Task: estimate the HSE06 result for a-Ga-Zn-O (Ga:Zn = 5:1) containing an F_i defect (fluoride site in the -1 state, F bound to 2 Ga (1.93, 1.93 Å), E_F at the CB edge, ref. ½F2) (remark: a learned potential made the glass; not checked against measurements; one site in one model).
Answer: formation energy in charge state -1 -3.40 eV

Q: What does HISS give for the O-site N dopant in a-Ga2O3 (O site, pre-defect bonds to Ga of 1.84/1.84/1.91 Å, E_F = E_C, vs. ½N2 and ½O2) (remark: a learned potential made the glass; not checked against measurements, and a related check on crystals missed; one site in one model; may include the glass's own relaxation)?
A: The formation energy in charge state +1 is 7.39 eV and the formation energy in charge state -1 is 2.35 eV.

Task: estimate the rev-vdW-DF2 result for SiHF adsorbed on Si-terminated C49-TiSi2(021) (axes a < c < b) (remark: this method missed its lab check).
Answer: formation energy relative to HF(g), SiH4(g) and H2(g) -1.72 eV

Task: estimate the RPBE//rev-vdW-DF2 result for adsorbed Ta(CH3OH)(CH3O)3N on ε-TaN(10-11) (N termination) (remark: the same calculation in rev-vdW-DF2 missed its lab check).
Answer: energy of formation from Ta(s), CH4(g), H2O(g), NH3(g) and H2(g) 0.44 eV

Q: What does rev-vdW-DF2 give for CH3CH2CH2C adsorbed on Al/Ni-terminated NiAl(110) (remark: this method missed its lab check)?
A: The formation energy w.r.t. CH4(g) + H2(g) is 3.21 eV.

Q: What does DD-PBE0 give for oxygen interstitial defect in amorphous In-Ga-Zn oxide of metal composition In:Ga:Zn = 5:1:6 (at a site where it rests at charge 0 as a peroxide ion, with O bonded to In at 2.17 Å, Zn at 2.21 Å, In at 2.55 Å, and O bonded to In at 2.13 Å, In at 2.38 Å, In at 2.41 Å, Fermi level at the conduction band minimum, against ½O2) (remark: a learned potential made the glass; not checked against measurements, and a related check on crystals missed; one site in one model)?
A: The formation energy in charge state 0 is 0.52 eV and the formation energy in charge state -2 is -1.14 eV.

Task: estimate the rev-vdW-DF2 result for CH2CH(C)O adsorbed on Mo(321) (remark: this method missed its lab check).
Answer: formation energy relative to CH4(g), H2O(g) and H2(g) 1.49 eV

Q: What does RPBE//rev-vdW-DF2 give for Ni(CH3N(CH3)CH2C(CH3)O)* on Si-terminated NiSi2(111) (remark: the same calculation in rev-vdW-DF2 missed its lab check)?
A: The energy of formation from Ni(s), CH4(g), H2O(g), NH3(g) and H2(g) is 5.48 eV.

Task: estimate the rev-vdW-DF2 result for SiH adsorbed on Si-terminated tetragonal WSi2(112) (remark: this method missed its lab check).
Answer: formation energy w.r.t. SiH4(g) + H2(g) -0.31 eV

Task: estimate the HSE06 (relaxed in HSE06) result for a single F-for-O substitution in a low-density model of amorphous InGaZnO4 at 5.24 g/cm³ (original site bonds O–Ga 1.82 Å, O–Zn 1.90 Å, O–In 2.11 Å, E_F = E_CBM, chemical potentials from ½F2 and ½O2) (remark: a learned potential made the glass; not checked against measurements; one site in one model).
Answer: formation energy in charge state +1 -0.54 eV and formation energy in charge state -1 -0.17 eV

Task: estimate the r2SCAN+rVV10//rev-vdW-DF2 result for Ta(CH3O)2 on Si-terminated TaSi2(10-12) (remark: the same calculation in rev-vdW-DF2 missed its lab check).
Answer: formation energy referenced to solid Ta and gas-phase CH4, H2O and H2 -0.43 eV

Task: estimate the HSE06 (relaxed in HSE06) result for a substitutional fluorine impurity (F_O) in an amorphous oxide of In and Ga in the atomic ratio 3:1 (O site originally coordinated by Ga (2.01 Å) and three In (2.07, 2.08, 2.28 Å), E_F at the CBM, referenced to ½F2 and ½O2) (remark: a learned potential made the glass; not checked against measurements; one site in one model).
Answer: formation energy in charge state +1 -0.93 eV

Task: estimate the HSE06 result for a-HfO2/a-InGaZn4O7 interface with a nearby oxygen vacancy (site in the amorphous HfO2 film, 5.4 Å off interface 1, CN = 3 (Hf), electron chemical potential at the a-InGaZn4O7 VBM, with respect to O2 molecules) (remark: one site in one model; the defect moves or rebonds away from this site; not converged with the cell's size; a lower structure may be missing; not checked against measurements).
Answer: defect formation energy in charge state +2 -2.34 eV

Task: estimate the DD-PBE0 result for N on O's site in amorphous Ga-Zn oxide (Ga:Zn = 1:5) (at an O site originally bonded to Ga at 1.82 Å, Zn at 1.96 Å, Zn at 2.02 Å, Zn at 2.38 Å, Fermi level at the conduction band minimum, against ½N2 and ½O2) (remark: a learned potential made the glass; not checked against measurements, and a related check on crystals missed; one site in one model).
Answer: formation energy in charge state +1 6.26 eV and formation energy in charge state -1 2.99 eV

Task: estimate the rev-vdW-DF2 result for Ir(111) with adsorbed CCHCH2CHCCCH2CO (remark: this method missed its lab check).
Answer: formation energy relative to CH4(g), H2O(g) and H2(g) 7.12 eV

Task: estimate the HSE06 result for oxygen interstitial defect in amorphous In-Ga-Zn oxide of metal composition In:Ga:Zn = 4:1:1 (at a site where it rests at charge 0 as a peroxide ion, with O bonded to Ga at 1.89 Å, In at 2.26 Å, and O bonded to Zn at 1.98 Å, In at 2.21 Å, Ga at 2.21 Å, Fermi level at the conduction band minimum, against ½O2) (remark: a learned potential made the glass; not checked against measurements, and a related check on crystals missed; one site in one model; includes a lasting rearrangement of the glass).
Answer: formation energy in charge state -2 -0.87 eV

Task: estimate the RPBE//rev-vdW-DF2 result for Al(CH3)2ClF adsorbed on the Al/Ir-terminated IrAl(110) surface (remark: the same calculation in rev-vdW-DF2 missed its lab check; some starts fell apart, so it may be short-lived).
Answer: energy of formation from Al(s), CH4(g), HCl(g), HF(g) and H2(g) -1.17 eV

Task: estimate the r2SCAN result for a doubly H-occupied O vacancy in amorphous gallium zinc oxide (Ga/Zn = 1/1) (mean over sites, E_F = E_c, versus ½O2 and ½H2) (remark: a learned potential made the glass; not checked against measurements).
Answer: formation energy in charge state +2 3.64 eV and formation energy in charge state 0 4.05 eV

Q: What does HISS give for N on O's site in amorphous In-Ga-Zn oxide (In:Ga:Zn = 1:4:1) (mean over sites, Fermi level at the conduction band minimum, against ½N2 and ½O2) (remark: a learned potential made the glass; not checked against measurements, and a related check on crystals missed; a single hole may be bound too weakly)?
A: The formation energy in charge state 0 is 4.73 eV.

Task: estimate the r2SCAN+rVV10//rev-vdW-DF2 result for Ti(HI)(NH)I3 adsorbed on N/Ti-terminated TiN(100) (remark: the same calculation in rev-vdW-DF2 missed its lab check).
Answer: formation energy referenced to solid Ti and gas-phase HI, NH3 and H2 -8.41 eV

Q: What does RPBE give for the Cu adatom on fcc Cu(331) (in a larger cell of 180 sites, ideal cut) (remark: not checked against measurements)?
A: The formation energy E_f, bulk reference is 0.24 eV.

Q: What does rev-vdW-DF2 give for W(110) with adsorbed SiFCH3 (remark: this method missed its lab check)?
A: The ΔE_form (ref. CH4(g), SiH4(g), HF(g), H2(g)) is -2.25 eV.

Q: What does RPBE//rev-vdW-DF2 give for Rh(CH3C(O)CHC(CH2)O) adsorbed on Si-terminated MnP-type RhSi(011) (axes b < a < c) (remark: the same calculation in rev-vdW-DF2 missed its lab check)?
A: The formation energy referenced to solid Rh and gas-phase CH4, H2O and H2 is 6.24 eV.

Q: What does r2SCAN give for a substitutional fluorine impurity (F_O) in an amorphous oxide of In and Ga in the atomic ratio 1:5 (O site, pre-defect bonds to Ga of 1.85/1.87/1.95 Å, E_F = E_C, vs. ½F2 and ½O2) (remark: a learned potential made the glass; not checked against measurements; one site in one model; may include the glass's own relaxation; the ion has left its site, so it's more like an interstitial near a neutral vacancy)?
A: The formation energy in charge state -1 is 0.55 eV.